SiMe3F adsorbed on amorphous Al2O3 with 7.2 OH per nm², molecular adsorbate, areal density 0.90 nm⁻² / HSE06-D3//r²SCAN+rVV10 (remark: not checked against measurements; one small patch, and a learned potential made the glass; the surface is metastable, as it has a lower form) / ΔE_ads (negative means binding): -0.85 eV
BCl3* on Rh(111) / optB88-vdW//rev-vdW-DF2 (remark: the same calculation in rev-vdW-DF2 missed its lab check) / binding energy to the surface (negative if bound): -1.41 eV / ΔE_f (vs. HCl(g), BH3(g), H2(g)): -3.83 eV
Ni(EtCp)2 adsorbed on Ni(111) / RPBE//rev-vdW-DF2 (remark: the same calculation in rev-vdW-DF2 missed its lab check) / binding energy to the surface (negative if bound): 0.13 eV / formation energy referenced to solid Ni and gas-phase CH4 and H2: 17.14 eV
AlMe2(OiPr) adsorbed on Si(100)-(2×1), with one Cl on each dimer atom, molecular adsorbate, areal density 0.85 nm⁻² / r²SCAN+rVV10 (remark: not checked against measurements; counts from the monomer, though the vapour can be largely dimers; at best metastable, as a reacted form is lower in r2SCAN+rVV10) / ΔE_ads (negative means binding): -0.48 eV
HBr adsorbed on hydroxylated monoclinic HfO2(-111), with 2.3 terminal OH, 2.3 bridging OH and 2.3 H2O per nm², coverage 0.76 per nm², intact / rev-vdW-DF2//r²SCAN+rVV10 (remark: not checked against measurements; at best metastable, as a reacted form is lower in r2SCAN+rVV10) / ΔE_ads (negative means binding): -0.34 eV
HNMe2 adsorbed on bare cubic TaN(100), distorted, molecular adsorbate, areal density 0.65 nm⁻² / RPA@PBEsol//r²SCAN+rVV10 (remark: not checked against measurements; the thin slab distorts; the surface is metastable, as it has a lower form) / ΔE_ads (negative means binding): -1.42 eV
AlMe3 adsorbed on β-Si3N4(0001) with 6.0 F and 6.0 NH per nm², molecular adsorbate, areal density 0.67 nm⁻² / r²SCAN+rVV10 (remark: not checked against measurements; counts from the monomer, though the vapour can be largely dimers; at best metastable, as a reacted form is lower in r2SCAN+rVV10) / ΔE_ads (negative means binding): -0.73 eV
CH3CCH* on Cu(111) / rev-vdW-DF2 (remark: this method missed its lab check) / binding energy to the surface (negative if bound): -1.36 eV / energy of formation from CH4(g) and H2(g): 3.47 eV
SiMeCl3 adsorbed on hydroxylated monoclinic ZrO2(-111), with 4.5 bridging OH per nm², molecular adsorbate, areal density 0.75 nm⁻² / rev-vdW-DF2//r²SCAN+rVV10 (remark: not checked against measurements; partly dissociated, with a bond stretched by over 18%; at best metastable, as a reacted form is lower in r2SCAN+rVV10; a bond of the surface opens) / ΔE_ads (negative means binding): -1.45 eV
W(CO)6 adsorption complex on Si0.5Ge0.5(100)-(2x1) at an hydrogen coverage of one atom per dimer atom, molecular adsorbate, areal density 0.82 nm⁻² / r²SCAN+rVV10 (remark: not checked against measurements; one random arrangement of the alloy) / ΔE_ads (negative means binding): -0.44 eV
HF on F-precovered Mo(110) (10.7 F/nm²), 1.12 nm² of surface per periodic cell / RPBE//rev-vdW-DF2 (remark: the same calculation in rev-vdW-DF2 missed its lab check on clean surfaces; an adsorbed state may be short-lived; the layer has a lower arrangement that the search missed) / binding energy to the surface (negative if bound): -0.09 eV / coverage-induced change in adsorption energy from the clean surface (positive if weaker): -0.04 eV
CO adsorbed on α-cristobalite SiO2(101) with a mixed termination of 2.4 trimethylsiloxy and 2.4 OH nm⁻², molecular adsorbate, areal density 0.61 nm⁻² / HSE06-D3//r²SCAN+rVV10 (remark: not checked against measurements; one of several forms of this termination) / ΔE_ads (negative means binding): -0.29 eV